DFT results

PBEsol run on Al4MoTi [Amm2], +2% (010) biaxial strain finished: distance from Al to its farthest first-shell neighbor = 2.934 angstrom, lattice strain perpendicular to the (010) planes = -2.101 %
PET-OMat-S (machine-learned potential) run on MoCu2Li2S4 [I-42m] finished: elastic stiffness coefficient c44 = 22.93 GPa
HSE06@PBE run on KO [P-62m] finished: calculated band gap Eg = 4.23 eV
PET-OMat-S (machine-learned potential) run on HfGe2SiO8 [C2] finished: incompressibility = 10 GPa
PET-OMat-S (machine-learned potential) run on InGa2N3 [I-4m2], +2% uniaxial strain along [001] finished: lowest q = 0 optical phonon frequency ν_opt (minus sign if imaginary) = 120.4 cm^-1
HSE06@PBE run on Tl3Ru [P4_2/mnm] finished: calculated band gap Eg = 0.39 eV
LDA run on Al4AsN3 [Cm] finished: average volume per atom = 12.8 Å3/atom
LDA run on SrPbP [P-6m2], at 4 GPa finished: mean density of states in a window of roughly ±0.2 eV centred on EF = 0.375 states/eV per atom, mean Fermi velocity ⟨vF⟩ = 6.279 10⁵ m/s
PBE+U run on CoCaSi2O6 pyroxene, spin polarization neglected (remark: doubtful) finished: calculated band gap Eg = 0.00 eV
PBE run on Ni4Nb3Be7 [Cmcm] finished: magnetic moment per atom = 0.00 μ_B/atom
r²SCAN run on Ni7PtGe7Si [Cm], +1.6% (001) biaxial strain finished: mean density of states in a window of roughly ±0.4 eV centred on EF = 0.325 states/eV per atom, ⟨σ∥⟩ (tension positive) = 2.366 GPa
SevenNet-l3i5 (machine-learned potential) run on WInAl5O12 [P1] finished: average volume per atom = 10.0 Å3/atom
PBE+D3(BJ) run on CrWO6 [Pm] finished: heat of formation = -1.84 eV/atom
optB88-vdW run on TiN, +2.25% (001) biaxial strain (remark: without LO-TO splitting) finished: highest optical phonon frequency at Γ = 530 cm^-1
PBEsol run on antiperovskite MgCNi3, at 3 GPa finished: mean density of states in a window of roughly ±0.2 eV centred on EF = 0.848 states/eV per atom
GFN1-xTB (tight binding) run on SnSi4C5 [R3m], +1.2% biaxial strain in the (11-20) plane finished: calculated smallest direct gap = 2.469 eV
MACE-MPA-0 (machine-learned potential) run on Pb8CdAu [C222] finished: average volume per atom = 31.0 Å3/atom
LDA run on Ti2SnHfO8 [P2] (remark: doubtful) finished: effective mass of electrons = 1.29 m_e
SevenNet-l3i5 (machine-learned potential) run on Al4P3N [P-43m] finished: incompressibility = 105 GPa
PET-MAD-S 1.6 (machine-learned potential) run on Ga4P3As [Pmm2] finished: heat of formation = -0.50 eV/atom
LDA run on CdZnS2 [P3m1], on the lattice of CdZnSe2 finished: lowest q = 0 optical phonon frequency ν_opt (minus sign if imaginary) = 61.28 cm^-1
PBE run on CsLiO [Cmcm] finished: calculated band gap Eg = 1.43 eV
r²SCAN run on Ti3HfGe4Si4 [C2] finished: calculated density = 6.512 g/cm³, mean distance to the closest neighbouring atom = 2.574 angstrom, a-axis lattice constant = 8.508 angstrom, unit cell dimension b = 4.974 angstrom, cell parameter along the c axis = 8.736 angstrom, cell angle beta (conventional cell) = 90.05 degrees
AM05 run on VNbTi2O8 [Pmmm] finished: magnetic moment per atom = 0.14 μ_B/atom
PBEsol+D3(BJ) run on AlInPAs [Pmm2], uniaxial [100] strain of +2% finished: effective mass of electrons = 0.10 m_e
PBEsol run on SrPbTi2O6 [P4/mmm], +2% biaxial strain in the (001) plane, other dimensions held finished: calculated smallest direct gap = 1.900 eV
r2SCAN+rVV10 run on maricite MnNaPO4 [Pnma] (remark: not the ground state) finished: magnetic moment per atom = 0.71 μ_B/atom
HSE06@PBE run on WGePbO6 [P2], at 2 GPa finished: calculated band gap Eg = 4.65 eV
PBE run on GeO2 [P6_222], lattice fixed to that of TiO2 finished: calculated smallest direct gap = 1.345 eV; vs experiment: unstrained GeO2 (rutile, P42/mnm): band gap 4.6 eV
PBE+D4 run on TlCsBr3 [Pm-3m], uniaxial [110] strain of +1.5% finished: average volume per atom = 39.8 Å3/atom
PBE run on KSbN2O8 [R-3], +3% (0001) biaxial strain finished: average volume per atom = 12.7 Å3/atom
PBE run on NbTaAsP [Imm2] finished: distance from Ta to its farthest first-shell neighbor = 2.630 angstrom